| Compound | Symmetry | System | Functional | Remark | Result |
|---|---|---|---|---|---|
| gas-phase dissociative electron attachment e⁻ + Te(tBu)Cl → TeCl⁻ + tBu | - | - | r²SCAN-D4//ωB97X-D3(BJ) | not checked against measurements | thermochemical threshold energy at 0 K -0.42 eV |
| bixbyite In<sub>2</sub>O<sub>3</sub> | - | Sn–F complex (Sn<sub>In</sub>–F<sub>i</sub>), lowest formation energy configuration for each q | DFT (r2SCAN) | not checked against measurements | lowest principal value of the elastic dipole (positive if it expands the crystal) (charge 0) 0.6 eV; middle principal value of the elastic dipole (positive if it expands the crystal) (charge 0) 5.2 eV; highest principal value of the elastic dipole (positive if it expands the crystal) (charge 0) 6.7 eV |
| non-polar orthorhombic (Pbcn) HfO2 with uncompensated vacancies on 1.56% of the O sites | - | clamped to the polar phase's (001) plane at 0% biaxial strain, in its own lowest orientation, Hf32O63 cell | DFT (r2SCAN) | not checked against measurements | shortest edge of the pseudocubic cell 5.029 Å; middle edge of the pseudocubic cell 5.244 Å; longest edge of the pseudocubic cell 5.628 Å |
| bare Ir(111) | - | C atom (in C7H9Ru; bonded to 3 C and Ru) of the adsorbed product of the step Ru(EtCp)2 → Ru(EtCp)* + EtCp*, coverage 0.98 per nm² | PBEsol ΔSCF on r²SCAN+rVV10 geometries | not checked against measurements; the product may have lower forms | core-level C 1s binding-energy shift (relative to C bonded to 3 C and Ru in gaseous Ru(EtCp)2, after adding the adsorbate-free surface's work function) 0.10 eV |
| Ni<sub>2</sub>Si (nickel silicide) | Pnma | dissolved Bi, rich limits from the elemental reference phases or the onset of spontaneous vacancy formation, neglecting secondary compound phases | RPBE on r²SCAN geometries | the same calculation in r2SCAN missed its lab check; this route is in doubt | equilibrium activation energy of diffusion by Ni vacancies, from its most stable site (Ni-rich) 4.98 eV; equilibrium activation energy of diffusion by Ni vacancies, from its most stable site (Si-rich) 1.90 eV |
| a shorted capacitor of polar (Pca21) Hf0.5Zr0.5O2 (001) between Mo(110) electrodes | - | 8 cation planes thick, ordered alloy, bcc Mo strained to fit the film, abrupt single-domain model, polarization counted from cubic fluorite, with Pt in place of the metal of the electrode's first plane at its top interface, polarized away from the top interface, at the interface that the polarization points away from | r²SCAN+rVV10 | not checked against measurements; an electrode reconstructed | distance from the film's outermost cations to the electrode's first plane 3.15 Å; buckling of the electrode's first plane 0.08 Å; Bader charge of the nearer half of the electrode 0.95 e/nm²; mean Bader charge of the film's outermost O -1.18 e; greatest height of the film's O beyond its outermost cations 1.17 Å |
| am-InGaZnO<sub>4</sub> | - | H atom (neighbours Zn at 1.78 Å (which has 3 O), In at 1.92 Å (5 O); nearest O at 2.59 and 2.71 Å) at an O vacancy holding one H (charge 0; as H on metal; the missing O was bonded to 1 In, 1 Ga and 2 Zn; nearest metals Ga at 2.0 Å, Zn at 2.2 Å, In at 2.3 Å, Zn at 2.4 Å and In at 3.5 Å) | HSE06 on r²SCAN geometries | a learned potential made the glass; it may ionize in a larger cell; this form is never the stable one in HSE06 | net s spin on the atom (in its PAW sphere) 0.015 electrons |
| monolayer AlGaSeTe<sub>2</sub> in the α-In<sub>2</sub>Se<sub>3</sub> structure (bottom to top: Te-Al-Se-Ga-Te) | - | the polar form is the one with its fourfold metal below, lowest form kept from a search in a 2×2 cell, on the polar form's lattice, space group Cm | r²SCAN+rVV10 | not checked against measurements; the gap closes away from the polar form, so it's sensitive to the k-mesh; the polar form is unstable; only roughly relaxed, and may have returned to the polar or another known form | energy relative to the polar form -178.00 meV per 5-atom cell |